Computed values

MgZrTe3 (space group C2/m) by r2SCAN+rVV10 → density 5.07 g/cm³, cohesion energy 3.97 eV atom⁻¹
ScGa5As (space group Pc) by r2SCAN → density 5.62 g/cm³, signed distance to the hull of all other phases (positive above) 69 meV per atom, cohesion energy 3.40 eV atom⁻¹, electronic density of states at the Fermi level N(EF) 0.29 per eV per atom
ZnScNb2N5 (space group C2/m) by r2SCAN → density 5.61 g/cm³, cohesion energy 5.75 eV atom⁻¹
Cu2Hf2O5 (space group P1) by r2SCAN → density 8.30 g/cm³, signed distance to the hull of all other phases (positive above) 125 meV per atom, cohesion energy 6.44 eV atom⁻¹
FeBSe3 (space group P-1) by r2SCAN+rVV10 → density 4.00 g/cm³, signed distance to the hull of all other phases (positive above) 81 meV per atom, cohesion energy 4.09 eV atom⁻¹
Ba2PdMoTe4 (space group P-1) by r2SCAN → density 5.97 g/cm³, signed distance to the hull of all other phases (positive above) 90 meV per atom, cohesion energy 4.00 eV atom⁻¹, electronic density of states at the Fermi level N(EF) 0.14 per eV per atom
TiSnSi (space group P2_1/m) by r2SCAN → density 5.62 g/cm³, signed distance to the hull of all other phases (positive above) 80 meV per atom, cohesion energy 4.66 eV atom⁻¹, electronic density of states at the Fermi level N(EF) 0.38 per eV per atom
YMnBO5 (space group P-1) by r2SCAN+U → density 5.01 g/cm³
Y3N (space group P-3m1) by r2SCAN → density 4.94 g/cm³, signed distance to the hull of all other phases (positive above) 19 meV per atom, cohesion energy 5.25 eV atom⁻¹, electronic density of states at the Fermi level N(EF) 0.46 per eV per atom
CaIr2O5 (space group C2/m) by r2SCAN → density 9.11 g/cm³, signed distance to the hull of all other phases (positive above) 156 meV per atom, cohesion energy 5.20 eV atom⁻¹, electronic density of states at the Fermi level N(EF) 0.35 per eV per atom
CuGe2Sb2 (space group P3m1) by r2SCAN+rVV10 → density 5.87 g/cm³, signed distance to the hull of all other phases (positive above) 251 meV per atom, cohesion energy 3.32 eV atom⁻¹, electronic density of states at the Fermi level N(EF) 0.25 per eV per atom
SrCaZnGeS5 (space group Pbca) by r2SCAN → density 3.48 g/cm³, cohesion energy 4.11 eV atom⁻¹
Rb13Fe17O32 (space group P1) by r2SCAN+U → density 4.01 g/cm³, signed distance to the hull of all other phases (positive above) 48 meV per atom
BiSi2O4 (space group P-1) by r2SCAN → density 4.20 g/cm³, signed distance to the hull of all other phases (positive above) 39 meV per atom, cohesion energy 5.83 eV atom⁻¹
CsVN2 (space group Fd-3m) by r2SCAN+rVV10 → density 4.94 g/cm³, signed distance to the hull of all other phases (positive above) -198 meV per atom, cohesion energy 4.85 eV atom⁻¹
Mg3CoFe8O16 (space group I-42d) by r2SCAN+U → density 4.57 g/cm³, signed distance to the hull of all other phases (positive above) 36 meV per atom
Rh2WO6 (space group P4_2/mnm) by r2SCAN+rVV10 → density 8.37 g/cm³, signed distance to the hull of all other phases (positive above) -10 meV per atom, cohesion energy 5.67 eV atom⁻¹
V2MnB2 (space group P4/mbm) by r2SCAN → density 6.43 g/cm³, signed distance to the hull of all other phases (positive above) 47 meV per atom, cohesion energy 5.68 eV atom⁻¹, electronic density of states at the Fermi level N(EF) 0.57 per eV per atom
Ti5V2N8 (space group I4/mmm) by r2SCAN → density 5.17 g/cm³, signed distance to the hull of all other phases (positive above) 53 meV per atom, cohesion energy 6.37 eV atom⁻¹, electronic density of states at the Fermi level N(EF) 0.34 per eV per atom
Ni3TiTe5 (space group P2_1/m) by r2SCAN+rVV10 → density 6.92 g/cm³, signed distance to the hull of all other phases (positive above) 20 meV per atom, cohesion energy 3.98 eV atom⁻¹, electronic density of states at the Fermi level N(EF) 0.62 per eV per atom
MgSc2WTe6 (space group P1) by r2SCAN+rVV10 → density 6.03 g/cm³, signed distance to the hull of all other phases (positive above) 51 meV per atom, cohesion energy 4.28 eV atom⁻¹, electronic density of states at the Fermi level N(EF) 0.13 per eV per atom
Nb5Fe3 (space group Im-3m) by PBEsol → density 8.90 g/cm³, signed distance to the hull of all other phases (positive above) 94 meV per atom, electronic density of states at the Fermi level N(EF) 0.76 per eV per atom
Zr9VO20 (space group P1) by HSE06 → density 5.71 g/cm³, signed distance to the hull of all other phases (positive above) 50 meV per atom
V5Mn2Zn3 (space group P4/mmm) by r2SCAN → density 6.73 g/cm³, signed distance to the hull of all other phases (positive above) 99 meV per atom, cohesion energy 3.47 eV atom⁻¹, electronic density of states at the Fermi level N(EF) 0.62 per eV per atom
BaZrWN4 (space group P212121) by r2SCAN → density 6.84 g/cm³, signed distance to the hull of all other phases (positive above) 3 meV per atom, cohesion energy 6.17 eV atom⁻¹
Hf3P2S3 (space group P2/m) by r2SCAN+rVV10 → density 6.70 g/cm³, signed distance to the hull of all other phases (positive above) 95 meV per atom, cohesion energy 6.04 eV atom⁻¹, electronic density of states at the Fermi level N(EF) 0.11 per eV per atom
NiV2O6 (space group P21/c) by r2SCAN → density 4.70 g/cm³, signed distance to the hull of all other phases (positive above) 28 meV per atom, cohesion energy 5.67 eV atom⁻¹
SrScO2 (space group P2_1/m) by r2SCAN → density 3.42 g/cm³, signed distance to the hull of all other phases (positive above) 60 meV per atom, cohesion energy 6.01 eV atom⁻¹, electronic density of states at the Fermi level N(EF) 0.17 per eV per atom
FeBi (space group P-1) by r2SCAN+rVV10 → density 9.24 g/cm³, signed distance to the hull of all other phases (positive above) 52 meV per atom, cohesion energy 3.68 eV atom⁻¹, electronic density of states at the Fermi level N(EF) 0.47 per eV per atom
TiMo3B8 (space group R3m) by r2SCAN → density 6.59 g/cm³, signed distance to the hull of all other phases (positive above) 42 meV per atom, cohesion energy 6.50 eV atom⁻¹, electronic density of states at the Fermi level N(EF) 0.33 per eV per atom
Cr2Mn3H5 (space group C2/m) by r2SCAN → density 6.38 g/cm³, signed distance to the hull of all other phases (positive above) 34 meV per atom, cohesion energy 2.84 eV atom⁻¹, electronic density of states at the Fermi level N(EF) 0.21 per eV per atom
RuNF2 (space group C2/c) by r2SCAN+rVV10 → density 5.59 g/cm³, signed distance to the hull of all other phases (positive above) -55 meV per atom, cohesion energy 4.63 eV atom⁻¹, electronic density of states at the Fermi level N(EF) 0.25 per eV per atom